First-principles data

1. Ca2Ge(100) grown on CaMg2As2(0001): r2SCAN+rVV10 work of separation 0.969 J/m², shortest distance across 2.58 Å, interface dipole -0.283 eV
2. SrBi2O4(100) grown on cubic CsPbBr3(110): r2SCAN+rVV10 work of separation 0.235 J/m², shortest distance across 2.75 Å, interface dipole -1.17 eV
3. Os(0001) on TaN-ended Ta2N(10−11) (ε-Fe2N structure): r2SCAN+rVV10 work of separation 3.59 J/m², work of adhesion (at most twice the metal's surface energy) 3.59 J/m², contact angle 90.8 degrees, spacing 2.09 Å
4. GaAs(110) grown on CaSnF6(01-12): r2SCAN+rVV10 work of separation 0.492 J/m², shortest distance across 2.10 Å, interface dipole 0.604 eV
5. NdB6(111) grown on Lu(0001): r2SCAN+rVV10 work of separation 2.53 J/m², shortest distance across 2.39 Å, contact potential 0.344 eV
6. Fe3Si(100) grown on SrO(100): r2SCAN+rVV10 (remark: this method failed a lab check: work of separation) work of separation 1.16 J/m²
7. P21/m V2O5(001) on C2/m As2Te3(001): r2SCAN+rVV10 work of separation 0.370 J/m², shortest distance across 2.54 Å, interface dipole 2.45 eV
8. Pnma GaO2H(100) on P-4m2 HgCdTe2(001) [zincblende (100)]: r2SCAN+rVV10 work of separation 0.344 J/m², shortest distance across 2.66 Å, interface dipole -0.0431 eV